Cu in Fm-3m, He_i, He partial pressure 1 bar, compound phases not considered | RPBE on rescaled r²SCAN geometries (remark: not checked against measurements) | base-10 logarithm of the solid solubility of helium at 100 °C in atoms per matrix atom: -60.5 | base-10 logarithm of the solid solubility of helium at 400 °C in atoms per matrix atom: -36.0 | base-10 logarithm of the solid solubility of helium at 800 °C in atoms per matrix atom: -24.7
Mo in Im-3m, He bound to a monovacancy, He atmosphere, P = 1 bar, vacancy fraction at its equilibrium value, no compounds assumed to form | r²SCAN+rVV10 on rescaled r²SCAN geometries (remark: not checked against measurements) | base-10 logarithm of the solid solubility of helium at 100 °C in atoms per matrix atom: -72.6 | base-10 logarithm of the solid solubility of helium at 400 °C in atoms per matrix atom: -42.9 | base-10 logarithm of the solid solubility of helium at 800 °C in atoms per matrix atom: -29.1
Al3Sc in Pm-3m, He_i, He partial pressure 1 bar, compound phases not considered | RPBE on rescaled r²SCAN geometries (remark: not checked against measurements) | base-10 logarithm of the solid solubility of helium at 100 °C in atoms per matrix atom: -47.5 | base-10 logarithm of the solid solubility of helium at 400 °C in atoms per matrix atom: -29.4 | base-10 logarithm of the solid solubility of helium at 800 °C in atoms per matrix atom: -21.0
TaN in P-6m2, He_i, He partial pressure 1 bar, compound phases not considered | r²SCAN+rVV10 on rescaled r²SCAN geometries (remark: not checked against measurements) | base-10 logarithm of the solid solubility of helium at 100 °C in atoms per matrix atom: -77.4 | base-10 logarithm of the solid solubility of helium at 400 °C in atoms per matrix atom: -46.1 | base-10 logarithm of the solid solubility of helium at 800 °C in atoms per matrix atom: -31.5